Crystal, Space group, System, Functional, Remark, Result
Cs(NH3)NH2, Pnma, holes, HSE06 + spin-orbit coupling, "The holes are so heavy that they may hop rather than move in bands, which the calculation assumes", 900 K Seebeck coefficient when doped to 1e+18 carriers per cubic centimeter 815 μV/K; 900 K Seebeck coefficient when doped to 1e+19 carriers per cubic centimeter 617 μV/K; 900 K Seebeck coefficient when doped to 1e+20 carriers per cubic centimeter 418 μV/K; 900 K Seebeck coefficient when doped to 1e+21 carriers per cubic centimeter 214 μV/K
ZnNiFeF6, P42nm, temperature: 300 K, r2SCAN+U, -, size of cubic forces relative to harmonic forces in per cent for classical thermal motion 22; four-phonon percentage of the total scattering rate of heat-carrying phonons 10; coherences' conductivity κ_C as a percentage of total lattice thermal conductivity 9
Y3O3S, R-3, free holes, r2SCAN + spin-orbit coupling, "The undoped crystal's own electrons and holes change the coefficient by 10 μV/K or more up to 10¹⁸ per cm³ at 600 K and up to 10¹⁹ at 900 K, and the second set's often at heavier doping and lower temperature too. Those values, of which some even have their sign reversed, hang on the gap, and on giving electrons and holes the same relaxation time. r2SCAN usually makes a gap too narrow. HSE06 gives these bands a gap of 1.39 eV", 300 K Seebeck coefficient when doped to 1e+18 carriers per cubic centimeter 763 μV/K; 300 K Seebeck coefficient when doped to 1e+19 carriers per cubic centimeter 564 μV/K; 300 K Seebeck coefficient when doped to 1e+20 carriers per cubic centimeter 366 μV/K; 300 K Seebeck coefficient when doped to 1e+21 carriers per cubic centimeter 166 μV/K
Ba6P3O, Cmc21, at 300 K, r2SCAN+rVV10, "metallic, and in good metals electrons carry most of the heat; the lattice part leaves out scattering by electrons, so may be too high", κ_L 1.1 W/m-K; isotope-pure lattice thermal conductivity (LTC) 1.1 W/m-K; polycrystalline lattice thermal conductivity (100 nm grain size) 0.84 W/m-K; lattice contribution to the thermal diffusivity 1.0 mm²/s; volumetric heat capacity at constant volume 1.10 MJ/(m³ K); heat-capacity-weighted anharmonic phonon linewidth as a percentage of frequency 3.1
CsIn7S9, Pmmn, temperature: 300 K, r2SCAN+rVV10, -, phonon thermal conductivity in the a direction inside one 100 nm grain 1.8 W/m-K; phonon thermal conductivity in the b direction inside one 100 nm grain 0.47 W/m-K; intragranular κ_lat along the c axis (grain size 100 nm) 0.76 W/m-K
Ca2Ag3RuO6, C2/m, temperature: 300 K, r²SCAN, -, median free path of the heat carriers 18 nm; median group velocity v_g of the heat carriers 2.6 km s⁻¹; κ-weighted median phonon relaxation time 5.7 ps
Sm2SCl4, C2/c, free holes, HSE, -, 900 K Seebeck coefficient when doped to 1e+18 carriers per cubic centimeter 795 μV/K; 900 K Seebeck coefficient when doped to 1e+19 carriers per cubic centimeter 597 μV/K; 900 K Seebeck coefficient when doped to 1e+20 carriers per cubic centimeter 398 μV/K; 900 K Seebeck coefficient when doped to 1e+21 carriers per cubic centimeter 199 μV/K
RbSnSe2S, P-1, temperature: 300 K, r2SCAN+rVV10, -, κ-weighted median phonon group velocity for transport along the most conductive direction 1.2 km s⁻¹; median relaxation time of heat-carrying phonons along the highest-κ direction 4.9 ps
WMo3Te2S6, P-6m2, -, r2SCAN + spin-orbit coupling, "The undoped crystal's own electrons and holes change the coefficient by 10 μV/K or more up to 10²⁰ per cm³ at 300 K, up to 10²⁰ at 600 K and up to 10²¹ at 900 K, and the second set's often at heavier doping and lower temperature too. Those values, of which some even have their sign reversed, hang on the overlap, and on giving electrons and holes the same relaxation time. r2SCAN can close a real gap", thermopower of the undoped material at room temperature assuming DOS-proportional scattering 5 μV/K; thermopower of the undoped material at 600 K assuming DOS-proportional scattering 0 μV/K; thermopower of the undoped material at 900 K assuming DOS-proportional scattering -3 μV/K
HfRuTe, F-43m, -, r²SCAN, -, highest phonon frequency ω_max 255 1/cm; highest long-wavelength LO phonon frequency ω_LO 254 1/cm; mean vibrational frequency 155 1/cm; Debye temperature Θ_D based on the mean phonon frequency ⟨ω⟩ 298 K; largest phonon DOS gap 9 1/cm; ZPE 28.9 meV/atom
BaMn2Sn2, I4/mmm, -, r²SCAN, -, mean force-constant self-term for Ba 59 N/m; mean force-constant self-term for Mn 77 N/m; mean force-constant self-term for Sn 101 N/m
Zn2NiSeO6, C2/c, temperature: 600 K, r2SCAN+U, -, phonon thermal conductivity in the a direction inside one 100 nm grain 2.6 W/m-K; phonon thermal conductivity in the b direction inside one 100 nm grain 3.6 W/m-K; intragranular κ_lat along the c axis (grain size 100 nm) 4.3 W/m-K
CaLa2S4, I-42d, -, r²SCAN, -, E_form -2.49 eV atom⁻¹
γ-In2Se3, P61, -, r2SCAN and r2SCAN+rVV10, signs depend on the cell's orientation, r33 3.52 pm/V; r13 -1.95 pm/V; r51 -0.73 pm/V; r41 0.04 pm/V
CoIrAsO6, P-31c, -, r2SCAN+U, -, "root mean square atomic displacement (O, ∥ c, 298 K) 0.074 Å; rms thermal displacement of O atoms normal to the c axis at 298 K 0.071 Å"
Ca4Bi6O13, Amm2, -, r²SCAN, -, "RMS atomic displacement (Ca, a axis, 298 K) 0.098 Å; root-mean-square displacement of calcium atoms along b at 298 K 0.089 Å; root mean square atomic displacement (Ca, ∥ c, 298 K) 0.082 Å; RMS atomic displacement (Bi, a axis, 298 K) 0.085 Å; root-mean-square displacement of bismuth atoms along b at 298 K 0.089 Å; root mean square atomic displacement (Bi, ∥ c, 298 K) 0.087 Å"
Ba3OTe2, Pnma, temperature: 600 K, r2SCAN+rVV10, -, size of cubic forces relative to harmonic forces in per cent for classical thermal motion 27; four-phonon percentage of the total scattering rate of heat-carrying phonons 13; coherences' conductivity κ_C as a percentage of total lattice thermal conductivity 25
Cd2TeSe, P-4m2, "Se 3d core level, reference: 2H-NbSe2, in space group 194", r²SCAN, -, binding energy relative to the valence band maximum 53.31 eV; core-level binding energy shift 0.21 eV; core-level shift in the initial-state approximation -0.34 eV; final-state contribution to the core-level shift 0.55 eV
low-temperature 2H-BaMnO3, -, -, r2SCAN+U, -, E_form -2.54 eV atom⁻¹
Cu3TaSe3S, R3m, -, r2SCAN + spin-orbit coupling, -, Seebeck coefficient S of the undoped material at 900 K 137 μV/K
Na3La9O3(BO3)8, P-62m, temperature: 300 K, r²SCAN, -, wavenumber below which vibrational modes carry 50% of the heat current 51 1/cm; wavenumber below which vibrational modes carry 90% of the heat current 152 1/cm
LiBeBO3, P-1, free holes, r2SCAN + spin-orbit coupling, "The holes are so heavy that they may hop rather than move in bands, which the calculation assumes", 600 K Seebeck coefficient when doped to 1e+18 carriers per cubic centimeter 841 μV/K; 600 K Seebeck coefficient when doped to 1e+19 carriers per cubic centimeter 643 μV/K; 600 K Seebeck coefficient when doped to 1e+20 carriers per cubic centimeter 445 μV/K; 600 K Seebeck coefficient when doped to 1e+21 carriers per cubic centimeter 246 μV/K
alpha-CuGaO2, -, -, r²SCAN, -, thermal expansion contribution to the band gap temperature coefficient at room temperature -0.08 meV/K; ΔE_g from zero-point lattice expansion -42 meV; lattice-expansion term of the band-gap renormalisation at room temperature -52 meV
Ba2Nb5O9, P4/mmm, -, r²SCAN, -, a-axis resistivity at room temperature 17 μΩ-cm; resistivity parallel to c at room temperature 110 μΩ-cm
BiCu3Se4, I-42m, -, r²SCAN, -, temperature coefficient of resistance (TCR) at room temperature 0.35 % per K; electrical resistivity at 77 K 13 μΩ-cm; 8 nm wire resistivity at room temperature along the best of three axes 89 μΩ-cm; 300 K current-weighted mean free path of conduction electrons 4.0 nm; Drude lifetime τ_D at room temperature 11 fs; electronic thermal conductivity κ_e at room temperature estimated using the Wiedemann-Franz law 11 W/m-K
AlGeS, R-3m, -, HSE06 + spin-orbit coupling, -, electrical conductivity per relaxation time σ/τ of the undoped material at 600 K 0.0053 ×10¹⁸ per Ω m s; electrical conductivity per relaxation time σ/τ of the undoped material at 900 K 0.11 ×10¹⁸ per Ω m s
14H-SiC, -, temperature: 300 K, r²SCAN, -, median free path of the heat carriers 540 nm; median group velocity v_g of the heat carriers 7.0 km s⁻¹; κ-weighted median phonon relaxation time 82 ps
Al2GeTe4, I-4, -, r2SCAN+rVV10 and r2SCAN, -, electron Fröhlich coupling constant 0.677; conduction-band polaron binding energy 15 meV; electron-polaron mass m_pol 0.79 m_e; α_h 0.511; hole polaron binding energy 11 meV; effective mass of the hole polaron 0.46 m_e
MnN2S2, P-1, -, HSE, -, high-frequency relative permittivity 7.95; RI 2.82; optical anisotropy Δn 1.535; below-gap reflectance 0.227; electronic part of the polarisability (α_el) 15.5 Å³ per formula unit
NiTi4S8, C2/m, -, r²SCAN, -, mean force-constant self-term for Ni 68 N/m; mean force-constant self-term for Ti 136 N/m; mean force-constant self-term for S 144 N/m
antifluorite K2Se, Fm-3m, at 300 K, r2SCAN+rVV10, -, ω at 50% κ_ph accumulation (100 nm grains) 62 1/cm; ω at 90% κ_ph accumulation (100 nm grains) 114 1/cm
NdGa3(BO3)4, R32, -, r²SCAN, -, highest phonon frequency ω_max 1446 1/cm; highest long-wavelength LO phonon frequency ω_LO 1446 1/cm; mean vibrational frequency 538 1/cm; Debye temperature Θ_D based on the mean phonon frequency ⟨ω⟩ 1031 K; largest phonon DOS gap 181 1/cm; ZPE 100.0 meV/atom